| Compound | Symmetry | System | Functional | Calculated band gap [eV] |
|---|---|---|---|---|
| NbCrS5 | P2_1/m | 2D sheet, 2-layer-thick film | HISS | 0.00 |
| Ti4CoNi3 | Amm2 | - | HSE06 | 0.00 |
| CsCa2O6I | R3 | - | HLE16 | 2.99 |
| ordered RbAl0.75In0.25BiH | P3m1 | - | PBEsol0 | 1.46 |
| FeCo5Pd | R3m | (11-20) surface, 6.3 Å film | PBEsol | 0.00 |
| (101) HfTa4Nb5 surface | P4/mmm | t_film = 12.9 Å | HSE06 | 0.00 |
| (001) AlSiP3 surface | Pnma | t_film = 9.1 Å | HSE12s | 0.73 |
| (001) Hf2Ti2N3 surface | C2/m | t_film = 10.1 Å | optB88-vdW | 0.00 |
| (001) Pd4Te surface | P-42_1c | t_film = 11.5 Å | vdW-DF2 | 0.00 |
| HfGeO4 | I4_1/amd | - | HSE06 | 6.35 |
| (110) Y5Pd4In surface | P4/mmm | t_film = 9.9 Å | r2SCAN+SOC | 0.00 |
| (110) CaY2Pd surface | P4/mmm | t_film = 5.0 Å | HSE06 | 0.00 |
| (110) Ba3ZnN2O surface | P4/mmm | t_film = 14.4 Å | HISS | 1.57 |
| Ag2CdSiS3Te | Cm | (010) surface, 15.7 Å film | HSE06 | 2.19 |
| MgNiP | P4/nmm | (100) surface, 11.3 Å film | LDA | 0.00 |
| PtCu6 | R-3 | - | HSEsol | 0.00 |
| HfCuZn | P-62m | - | HSE12 | 0.00 |
| Sr3Cu2Sn4 | C2/m | (001) surface, 9.1 Å film | BEEF-vdW | 0.00 |
| (10-10) Ca3Pt2In3 surface | P-62m | t_film = 12.7 Å | HSE06 | 0.00 |
| Zr4FeGa | P4/mcc | (110) surface, 4.6 Å film | HISS | 0.00 |
| InSiS3 | P-31m | sheet, 2 layers | HSE06+D3 | 2.67 |
| Ta3W2Mo3 | Immm | (100) surface, 8.0 Å film | BLYP | 0.00 |
| CaPd2Sn | P63/mmc | (10-10) surface, 11.8 Å film | HSE06 | 0.00 |
| ScHfRhCo | F-43m | - | HSE06 | 0.00 |
| Co5Ni2 | - | (001) surface slab, approximately 11 Å thick, {210} in cubic notation | r²SCAN | 0.00 |
| NiHfAs2 | P4/nmm | - | r2SCAN-L | 0.00 |
| PtV2S6 | C2/m | sheet, 1 layer | HSE06+D3(BJ) | 0.00 |
| (10-10) Sc4Rh2NiGa surface | R-3m | t_film = 6.5 Å | r²SCAN | 0.00 |
| In2HfO5 | Cmcm | - | MVS | 3.59 |
| BaPd2Ga | P6_3/mmc | - | HSEsol | 0.00 |
| VMn2Al5 | I4/mmm | (100) surface, 9.5 Å film | PBEsol | 0.00 |
| (110) Cr5Ir surface | P4/mmm | t_film = 4.0 Å | PBEsol+DMFT | 0.00 |